First-principles data

At the DFT (LDA) level, rock-salt MgSe shows an ε(0) of 16.9. At the DFT (PBEsol) level, Cu1 O1 Se1 Y1 (P4/nmm) (under 5 GPa) shows an ε(0) of 16.9. At the r2SCAN+D3(BJ) level, Au1 Bi1 Cs2 (Cmcm) (remark: doubtful) shows an ε(0) of 11.7. At the DFT (PBEsol) level, Al3 As1 Sb2 (Imm2) (remark: doubtful) shows an ε(0) of 12.9. According to DFT (PBEsol), Bi1 K1 S1 Se1 (R3m) has an ε(0) of 32.3. According to DFT (LDA), LaCoH6 (R-3m) (-1.5% biaxial strain in the (0001) plane) has an ε(0) of 27.0. At the DFT (r2SCAN) level, Ge3 S8 Sn1 (C2) shows an ε(0) of 8.2. At the r2SCAN+D4 level, O2 Zn1 (Pa-3) shows an ε(0) of 9.7. At the DFT (r2SCAN) level, Mo3 O12 W1 (Cm) (under biaxial strain of +2.4% in the (001) plane, other dimensions fixed) shows an ε(0) of 11.8. In experiments on unstrained Al2O3 (alumina), the static permittivity is 9.4 (polycrystal). According to DFT (r2SCAN), theta-Al$_2$O$_3$ (under biaxial strain of +2% in the (001) plane, other dimensions fixed) has an ε(0) of 8.8. At the DFT (PBEsol) level, Au1 O6 Sc3 (P-1) shows an ε(0) of 19.3. At the DFT (PBEsol) level, H2 Rb1 Sn1 (C2) shows an ε(0) of 6.3.